Computed values

ordered Cd₀.₅Zn₀.₅Te (space group I-42d, #122) by full matrix elements in PBEsol, on HSE06's bands -> μp (full-matrix-element calculation) 150 cm² V⁻¹ s⁻¹
Cu₉Cd₃SnAs₃S₁₃ (space group R3, #146) by DFT-r2SCAN -> formation enthalpy -0.38 eV per atom
K₂CdGeSe₄ (space group Pca2₁, #29) by r²SCAN+rVV10 -> bulk elastic modulus 23 GPa
MgZn₂O₃ (space group Cmc2₁, #36) by G₀W₀@r²SCAN (with r²SCAN's spin-orbit coupling added) -> calculated spin-orbit-corrected G0W0 minimum direct gap 4.09 eV, calculated difference between the direct and fundamental band gaps (G0W0+SOC) 0.00 eV